CdBiO3 in R3
functional: r2SCAN's bands fitted to HSE06's (with spin-orbit coupling)
input bandgap (HSE06+SOC): 1.76 eV

(0 2 1)-oriented La4SiO2 surface in Cmcm
functional: r2SCAN
remark: perhaps lowered by a distortion
surface energy per unit area: 0.70 J m-2

La3Te4 in I-43d
functional: PBEsol
enthalpy of formation: -1.62 eV atom⁻¹

Bi3Te4 in R-3m
functional: vdW-DF-cx
volume per atom: 33.6 Å3/atom